First-principles data

r2SCAN run on La2Ga4Al3 [Cmce] finished: electrons per atom (filled shells, Ga 4p) = 2.0, band centre from the Fermi level (filled shells, Ga 4p) = -2.77 eV, electrons per atom (filled shells, Al 3p) = 2.0, band centre from the Fermi level (filled shells, Al 3p) = -3.48 eV
r2SCAN run on Ba2RhIr3Sn4 [P-4m2, #115] finished: electrons per atom (filled shells, Sn 5s) = 1.5, band centre from the Fermi level (filled shells, Sn 5s) = -7.77 eV, electrons per atom (filled shells, Sn 5p) = 2.8, band centre from the Fermi level (filled shells, Sn 5p) = -3.27 eV